Simulation summary

O4TiV (No. 31)
functional: r²SCAN+U
F_vib including zero-point energy at 50 K: 74 meV per atom
F_vib including zero-point energy at 100 K: 73 meV per atom
F_vib including zero-point energy at 200 K: 67 meV per atom
F_vib including zero-point energy at 298 K: 54 meV per atom
F_vib including zero-point energy at 600 K: -21 meV per atom
F_vib including zero-point energy at 1000 K: -175 meV per atom

AgGaMgSe3 (No. 8)
functional: r²SCAN+rVV10
F_vib including zero-point energy at 50 K: 28 meV per atom
F_vib including zero-point energy at 100 K: 22 meV per atom
F_vib including zero-point energy at 200 K: -2 meV per atom
F_vib including zero-point energy at 298 K: -36 meV per atom
F_vib including zero-point energy at 600 K: -185 meV per atom
F_vib including zero-point energy at 1000 K: -442 meV per atom

O8SnV3 (No. 1)
functional: r²SCAN+U
F_vib including zero-point energy at 50 K: 74 meV per atom
F_vib including zero-point energy at 100 K: 74 meV per atom
F_vib including zero-point energy at 200 K: 68 meV per atom
F_vib including zero-point energy at 298 K: 55 meV per atom
F_vib including zero-point energy at 600 K: -18 meV per atom
F_vib including zero-point energy at 1000 K: -169 meV per atom

Mg2S3Zn (No. 9)
functional: DFT-r2SCAN
F_vib including zero-point energy at 50 K: 44 meV per atom
F_vib including zero-point energy at 100 K: 41 meV per atom
F_vib including zero-point energy at 200 K: 28 meV per atom
F_vib including zero-point energy at 298 K: 5 meV per atom
F_vib including zero-point energy at 600 K: -106 meV per atom
F_vib including zero-point energy at 1000 K: -312 meV per atom

AuGeLa (No. 186)
functional: DFT-r2SCAN
F_vib including zero-point energy at 50 K: 19 meV per atom
F_vib including zero-point energy at 100 K: 12 meV per atom
F_vib including zero-point energy at 200 K: -17 meV per atom
F_vib including zero-point energy at 298 K: -58 meV per atom
F_vib including zero-point energy at 600 K: -226 meV per atom
F_vib including zero-point energy at 1000 K: -509 meV per atom

InV2O6 (P-1)
functional: r²SCAN+U
F_vib including zero-point energy at 50 K: 72 meV per atom
F_vib including zero-point energy at 100 K: 71 meV per atom
F_vib including zero-point energy at 200 K: 63 meV per atom
F_vib including zero-point energy at 298 K: 48 meV per atom
F_vib including zero-point energy at 600 K: -33 meV per atom
F_vib including zero-point energy at 1000 K: -194 meV per atom

Ti4GaC3 (P63/mmc)
functional: DFT-r2SCAN
F_vib including zero-point energy at 50 K: 73 meV per atom
F_vib including zero-point energy at 100 K: 72 meV per atom
F_vib including zero-point energy at 200 K: 65 meV per atom
F_vib including zero-point energy at 298 K: 51 meV per atom
F_vib including zero-point energy at 600 K: -26 meV per atom
F_vib including zero-point energy at 1000 K: -183 meV per atom

double perovskite MnNiO6Sm2
functional: r²SCAN+U
F_vib including zero-point energy at 50 K: 64 meV per atom
F_vib including zero-point energy at 100 K: 62 meV per atom
F_vib including zero-point energy at 200 K: 54 meV per atom
F_vib including zero-point energy at 298 K: 37 meV per atom
F_vib including zero-point energy at 600 K: -49 meV per atom
F_vib including zero-point energy at 1000 K: -220 meV per atom